First-principles data

Task: estimate the HSE06 + spin-orbit coupling result for n-type carriers in cubic indium phosphide in F-43m.
Answer: highest power factor over relaxation time (300 K) 1.2 ×10¹⁰ W/(m K² s), highest power factor over relaxation time (600 K) 3.2 ×10¹⁰ W/(m K² s) and highest power factor over relaxation time (900 K) 6.6 ×10¹⁰ W/(m K² s)

Q: What does r²SCAN + spin-orbit coupling give for n-type carriers in orthorhombic BeZnTe2 in Pmn21?
A: The highest power factor over relaxation time (300 K) is 16 ×10¹⁰ W/(m K² s), the highest power factor over relaxation time (600 K) is 57 ×10¹⁰ W/(m K² s) and the highest power factor over relaxation time (900 K) is 110 ×10¹⁰ W/(m K² s).

Task: estimate the r²SCAN + spin-orbit coupling result for hole-type charge carriers in delafossite copper aluminum oxide in R-3m.
Answer: highest power factor over relaxation time (300 K) 67 ×10¹⁰ W/(m K² s), highest power factor over relaxation time (600 K) 95 ×10¹⁰ W/(m K² s) and highest power factor over relaxation time (900 K) 110 ×10¹⁰ W/(m K² s)

Q: What does HSE give for n-type carriers in tetragonal Bi2DyO4I in P4/mmm?
A: The highest power factor over relaxation time (300 K) is 2.2 ×10¹⁰ W/(m K² s), the highest power factor over relaxation time (600 K) is 6.1 ×10¹⁰ W/(m K² s) and the highest power factor over relaxation time (900 K) is 11 ×10¹⁰ W/(m K² s).